Calculations on a neutral vacancy on the cadmium sublattice (V_Cd) (site 2 of 4) in trigonal MgCd4Hg3S8 (P3m1, no. 156) (48-atom cell, from the pure elements) with HSE06 (remark: doubtful: it includes the strain energy of another functional's geometry) yield an E_form of 5.04 eV.
Calculations on tetragonal Y2BiO2 (I4/mmm, no. 139) with vdW-DF yield a DOS within ~0.4 eV of E_F of 0.128 states/eV per atom.
Calculations on the (100) facet of orthorhombic Cu5In (Cmmm, no. 65) (5.7 Å film) with r²SCAN+SOC yield a surface energy per unit area of 1.38 J/m2.
Calculations on a freestanding sheet of trigonal InSbSe3 (P3m1, no. 156) (2 layers) with r²SCAN+D3(BJ) (remark: doubtful) yield an ionisation energy of 4.94 eV.
Calculations on the (010) surface of CoNiB (Fdd2) (9.2 Å film) with r2SCAN yield a WF of 5.30 eV.
Calculations on the (100) facet of tetragonal Y2NBi (P4/nmm, no. 129) (11.3 Å film) with r²SCAN+rVV10 yield a surface energy per unit area of 1.28 J/m2.
With EAM (force field), we obtain for Au2Ag (I4/mmm) a V/N of 16.9 Å3/atom.
Calculations on Ni substituting for Pt in Zr3Pt2AuAl3 (P31m) (1 in 6) with LDA yield a DOS within ~0.4 eV of E_F of 0.558 states/eV per atom.